First-principles data

We ran HSE03 on a substitutional Pd impurity at the Pt site in tetragonal BaPtGe3 in #107 (substitution level 1/5) and found that its electronic density of states near the Fermi level (within about 0.4 eV) is 0.302 states/eV per atom.
When the neutral H interstitial in trigonal Zr6ZnSb2 in #157 (simulation box of 27 atoms) is calculated with DFT (r2SCAN), the electronic density of states near the Fermi level (within about 0.4 eV) is 0.554 states/eV per atom.
We ran DFT (r2SCAN) on orthorhombic NiO2F(110) in #20 (7.9 Å thick film) and found that its E_vac − E_CBM is 5.59 eV.
We ran DFT (PBEsol) on the (001) surface of Rb2CuCl2Br2 in Cmce (10.7 Å film) and found that its net spin moment is 0.14 Bohr magnetons per atom.
We ran DFT (r2SCAN) on a neutral vacancy on the O sublattice (site 2 of 2) in tetragonal La2RuIrP2O2 in #115 (simulation box of 32 atoms) and found that its electronic density of states near the Fermi level (within about 0.4 eV) is 0.255 states/eV per atom.
We ran r²SCAN+D3(BJ) on a neutral Te-on-Ti antisite in TiMoSe3Te in P3m1 (24-atom cell) and found that its electronic density of states near the Fermi level (within about 0.4 eV) is 0.270 states/eV per atom.
We ran DFT (r2SCAN) on the (100) surface of K2CN2 in C2/m (10.9 Å film) and found that its E_vac − E_CBM is 0.83 eV.
We ran DFT (r2SCAN) on Ta substituting for Zr in ScZrP2 in R-3m (1 in 7) and found that its unit-cell edge length a is 3.718 angstrom, its c is 18.40 angstrom, its avg. dopant–NN distance (6 neighbors) is 2.579 angstrom and its volumetric strain based on volume per atom is -1.210 %.
We ran hybrid DFT (HSE06) on the (101) surface of Ti3MoCo2 in P4/mmm (5.7 Å film) and found that its calculated band gap is 0.00 eV.
When rhombohedral ordered Mg0.5Cd0.5S(11-20) in #160 (6.1 Å thick film) is calculated with hybrid DFT (HSE06), the VBM depth below vacuum is 6.62 eV.
When tetragonal CoNi2Cu(110) in #123 (3.5 Å thick film) is calculated with DFT (PBEsol), the work function φ is 4.98 eV.
We ran TM on the (11-20) surface of CaAuAs in P63mc (8.8 Å film) (remark: doubtful: it includes the strain energy of another functional's geometry) and found that its surface energy σ is 0.95 J m-2.
When a two-dimensional structure of monoclinic Sb2Te5 in #12 (3 monolayers) is calculated with rVV10, the E_vac − E_CBM is 4.58 eV.
We ran hybrid DFT (HSE06) on a substitutional Nb impurity at the Ta site in trigonal TaWGe in #157 (substitution level 1/9) and found that its substitution energy is -0.15 eV.
We ran HISS on orthorhombic La5Ru2Ga in #69 and found that its electronic density of states near the Fermi level (within about 0.4 eV) is 0.725 states/eV per atom.
We ran DFT (r2SCAN) on N substituting for O in FeMoO4 in F-43m (1 in 16) and found that its electronic density of states near the Fermi level (within about 0.4 eV) is 0.311 states/eV per atom, its spin polarisation near the Fermi level is -100 %, its total magnetic moment per cell is 17 Bohr magnetons and its max. atomic spin moment m_s is 3.546 Bohr magnetons.